DFT results

| Formula | Space group | System | Method | Remark | Result |
|---|---|---|---|---|---|
| a-SiO2 surface with OH coverage of 4.1 nm⁻² | - | etch step (*O)3Si(OH) + H2O(g) → (*O)2Si(OH)2 + *OH (H2O breaking the Si-O back bond, with a neighbouring group of the surface as the proton's relay), initial d(Si-O) = 1.59, 1.62, 1.64, 1.65 Å at the reacting Si, 1.65 Å bond broken, cell area 1.45 nm² | transition-state theory on r2SCAN+rVV10 | this method missed its lab check on barriers; a higher saddle may lie on the way; one patch of a glass that a learned potential made; one site of one small amorphous model; the surface is metastable, as it has a lower form | log₁₀[r(1 Torr, 250 °C)/s⁻¹] for reaction from the gas phase (r per free site) -5.5; log₁₀[r(1 Torr, 600 °C)/s⁻¹] for reaction from the gas phase (r per free site) -2.7; log base 10 of the per-second reaction rate constant of the adsorbed species at 25 °C -11.0; log base 10 of the per-second reaction rate constant of the adsorbed species at 250 °C -1.3; log base 10 of the per-second reaction rate constant of the adsorbed species at 600 °C 3.8 |
| CH3N(CH2)CH2 adsorbed on the Al/Ir termination of IrAl(110) | - | - | rev-vdW-DF2 | this method missed its lab check | ΔE_f (vs. CH4(g), NH3(g), H2(g)) 1.96 eV |
| W + W system (two neutral atoms in free space) | - | lowest-energy state found, classical scattering from the repulsive branch, as a function of c.m. collision energy | scalar-relativistic PBE0 | not checked against measurements | σ_m at 100 eV 4.92 Å²; σ_m at 300 eV 3.43 Å²; σ_m at 1000 eV 2.11 Å²; σ_m at 3000 eV 1.26 Å² |
| Ru | P63/mmc | self-supporting film (orientation (0001), thickness 2.35 nm), 11-atomic-layer film with current flowing along [1-100] at 300 K | RPBE on rescaled r2SCAN geometries | not checked against measurements | ballistic conductance per unit width 44.6 G₀/nm; ballistic conductance per unit cross-sectional area 1.46 ×10¹⁵ S/m²; ratio of ballistic conductance per cross-sectional area to that of the bulk 1.06; conductivity normalised by its bulk value at the same constant τ 0.924 |